DFT results

compound  space group  case  theory  remark  work function φ [eV]
(11-20) trigonal Zr3Ta2AlC2 surface  P3m1  7.9 Å film  HSE06  -  3.18
(100) tetragonal TbIr2Si2 surface  I4/mmm  6.1 Å film  PBEsol  -  4.37
(100) tetragonal YCo2Si2 surface  I4/mmm  3.8 Å film  vdW-DF3-opt2  -  4.41
Ti6Sn2O  P-3m1  (0001) surface, 9.4 Å film  PBEsol  -  4.39
CoPt2O6  P-31m  (10-11) surface, 12.0 Å film  PBEsol  doubtful  6.40
(100) monoclinic Ag2Te2Se surface  C2/m  3.5 Å film  PBEsol  -  5.00
(110) tetragonal Zr5Mo surface  P4/mmm  7.0 Å film  v2-sregTM  -  4.20
MgYPd  -  thin film exposing the (001) face, about 13 Å thick (on the ordered crystal's own axes)  PBEsol  -  3.15
Mg2Rh3In  P4/mmm  (110) surface, 4.4 Å film  SCAN+rVV10  -  4.26
Fe4Ge  -  thin film exposing the (110) face, about 9 Å thick, with Mo for the outermost Fe  r2SCAN  doubtful  4.10
LaNiCu2  P-1  (001) surface, 18.0 Å film  r2SCAN+rVV10  -  4.07
(0001) rhombohedral Ta2Mo3 surface  R-3m  4.6 Å film  PBEsol  -  3.70
(110) tetragonal ZrAg5 surface  P4/mmm  6.2 Å film  HSE06  -  4.01
(110) tetragonal Nb4Mo surface  I4/m  10.3 Å film  mBEEF  -  3.66
(010) monoclinic NiAu5In4 surface  C2/m  8.0 Å film  r2SCAN  -  4.35
(100) orthorhombic La5IrGa2 surface  Pbam  19.8 Å film  r2SCAN+SOC  -  2.44
(100) monoclinic AuAg4In surface  C2/m  8.7 Å film  r2SCAN+SOC  doubtful: the k-mesh, or the interpolation on it, may be too coarse  4.24
(101) tetragonal CoAuSn4 surface  P4/mmm  7.4 Å film  r2SCAN  -  4.37
(110) tetragonal Ni4CuAl3 surface  P4/mmm  6.1 Å film  r2SCAN  -  4.88
(10-10) hexagonal AuZn5 surface  P-62m  12.4 Å film  PBEsol  -  3.93
(110) cubic HfPtNiIn surface  F-43m  6.8 Å film  HISS+SOC  -  4.24
Bi2Sb2S3Te3  -  neutral Bi vacancy in a sheet, 20-atom cell  optB86b-vdW  doubtful  5.54
Ga7Al3  C2/m  (110) surface, 15.3 Å film  SOGGA  -  4.23
LaZnSi  I41md  (110) surface, 4.5 Å film  HISS  -  3.12